First-principles data

Heusler CuAuZn₂ (Fm-3m) / r2SCAN (remark: has imaginary modes) / most negative phonon frequency -22 cm-1 / phonon cut-off frequency ν_max 196 cm-1
MgPdRh₂O₆ (Cmmm) / r2SCAN (remark: has imaginary modes) / most negative phonon frequency -228 cm-1
Zr₃SnO₄F₆ (Fm-3m) / r2SCAN (remark: has imaginary modes) / most negative phonon frequency -87 cm-1 / phonon cut-off frequency ν_max 669 cm-1
CaRhF5 (C2/c) / r2SCAN (remark: has imaginary modes) / most negative phonon frequency -47 cm-1 / phonon cut-off frequency ν_max 670 cm-1 / highest LO phonon frequency at Γ 670 cm-1